Cu₄OSe (space group P4̄3m, #215), (110) face, 9.9 Å film
functional: r²SCAN+rVV10
electron affinity: 5.09 eV

InGa2Al3Te6, neutral Al-on-Ga antisite in a sheet, 36-atom cell
functional: HSEsol
remark: doubtful
electron affinity: 3.25 eV

Ga₂TeSe (space group R3m, #160), two-dimensional crystal, 3 layers
functional: PBE+D3(BJ)
remark: doubtful
electron affinity: 4.83 eV

KCaCO3F, (11-20) film, about 8 Å thick, with Se for the outermost O
functional: PBE+D4
electron affinity: 2.26 eV

TiVO₄ (space group Cmmm, #65), (010) face, 6.5 Å film
functional: BLYP
electron affinity: 4.81 eV

InGaSSe (space group R3m, #160), two-dimensional crystal, 2 layers
functional: PBE+D3(BJ)
remark: doubtful
electron affinity: 4.70 eV

CaF2 (space group Pnma), (010) surface, 3.6 Å film
functional: PBE+D3(BJ)
electron affinity: 1.73 eV

H₂Al₂SO₃, two-dimensional crystal
functional: GGA-PBEsol
remark: doubtful
electron affinity: 1.24 eV